Q: What does r²SCAN, for the best-conducting or the mean polarisation give for KCu₈Se₈ (Cmmm) (wavelength: 633, thickness: 10)?
A: The energy of the lowest plasmon for the best-conducting or the mean polarisation is 2.00 eV.

Task: estimate the Boltzmann equation in PET-MAD, on a structure that the potential relaxed and DFT didn't result for RbLa₂PaO₆ (P-3m1) (temperature: 300).
Answer: share of the lattice thermal conductivity that is tunnelling between modes at 300 K by the Boltzmann equation in a learned potential 12 %, share of the heat-carrying phonons' scattering that is by four-phonon collisions at 300 K by the Boltzmann equation in a learned potential 13 % and free path beyond which half of the heat is carried at 300 K by the Boltzmann equation in a learned potential 9.9 nm

Task: estimate the DFT (r2SCAN) result for LaAgZnAsP (P3m1).
Answer: static dielectric constant 26

Q: What does r²SCAN+D4 give for BiBr₃ (Cmcm)?
A: The holes' least distance to the next band, among the states near their edge is 0.00 eV, the hole mass in the lightest direction is 0.21 mₑ, the hole mass in the heaviest direction is 44.03 mₑ, the holes' distance to the next band at their edge is 0.02 eV and the mean hole mass within the layers is 0.25 mₑ.

Q: What does DD-r²SCANH with spin-orbit coupling give for SrC₄O₄ (P4/m)?
A: The theoretical band gap is 4.9 eV.

Q: What does DFT (r2SCAN) give for Na₃TlF₆ (P-31c)?
A: The density is 4.27 g/cm³, the energy above competing phases is 37 meV/atom and the cohesive energy is 3.64 eV/atom.

Task: estimate the r²SCAN+rVV10 result for CsMnP (P4/nmm).
Answer: density-of-states mass of the electrons 0.71 mₑ, electron mass in the lightest direction 0.55 mₑ, electron mass in the heaviest direction 1.09 mₑ, electrons' distance to the next band at their edge 0.05 eV, density-of-states mass of the holes 2.89 mₑ and hole mass in the lightest direction 0.58 mₑ

Q: What does r²SCAN's bands fitted to HSE06's (with spin-orbit coupling) give for K₂TiWN₄ (I-4) (temperature: 300, bands: hse06, carriers: holes, doping: 19)?
A: The band gap of the bands used, in HSE06 with spin-orbit coupling is 2.95 eV.